Calculated properties

formula, symmetry, functional, shear modulus μ [GPa], E [GPa], negative ratio of transverse to axial strain, D_calc [g/cm^3], K [GPa], universal elastic anisotropy index
C10H9BrClNO2, P2_1, r2SCAN+rVV10, 7.4, 19.2, 0.30, 1.94, 15.8, 1.0
NbRh4Zn3, P4/mmm, r2SCAN meta-GGA, 82.0, 218, 0.33, 10.5, 210, 0.56